1. NaCuO (space group Cmcm): HSE06 theoretical band-gap energy 2.41 eV
2. PtCdSi (space group No. 62): r2SCAN, from the optical spectrum Drude plasma frequency 6.30 eV